tetragonal Li₂BaSnSe₄ (lithium barium tin selenide) [No. 121]; r2SCAN meta-GGA; energy of formation -1.37 eV per atom
tetragonal Sc₂TcO₅ (scandium technetium oxide) [No. 84]; r2SCAN meta-GGA; energy of formation -2.98 eV per atom
RbLa2CuS4 [Cmcm]; r2SCAN meta-GGA; energy of formation -1.95 eV per atom
tetragonal Na₃Ag₂Br₅ (sodium silver bromide) [No. 139]; HSEsol; energy of formation -1.21 eV per atom
orthorhombic K₂SiAs₂ [No. 72]; HSEsol; energy of formation -0.53 eV per atom
rhombohedral Ba₂BiO₃I [No. 148]; r²SCAN+rVV10; energy of formation -2.25 eV per atom
orthorhombic HfClF₃ [No. 69]; r²SCAN+rVV10; energy of formation -3.53 eV per atom
tetragonal Pm-Ag-Zn compound PmAg₅Zn [No. 119]; r2SCAN meta-GGA; energy of formation -0.18 eV per atom